CoGe (space group Pnma) by DFT-r2SCAN -> enthalpy of formation -0.10 eV per atom
half-Heusler NbRuSb (space group F-43m) by r2SCAN+rVV10 -> enthalpy of formation -0.52 eV per atom
MgRh3Te6 (space group R-3, No. 148) by DFT-r2SCAN -> enthalpy of formation -0.54 eV per atom
Sc2CI2 (space group R-3m, No. 166) by r2SCAN+rVV10 -> enthalpy of formation -1.10 eV per atom
Y4Pd4H (space group Cm, No. 8), without spin polarization by DFT-r2SCAN -> enthalpy of formation -0.86 eV per atom
beta-SrCN2 (space group R-3m) by DFT-r2SCAN -> enthalpy of formation -0.98 eV per atom; vs lab value: SrCN2 (phase not stated): formation enthalpy -72.5 kcal/mol (298 K)
Dy2GeMoO8 (space group I-4m2) by DFT-r2SCAN -> enthalpy of formation -2.86 eV per atom
Na2ThH6 (space group P-62m, No. 189) by DFT-r2SCAN -> enthalpy of formation -0.41 eV per atom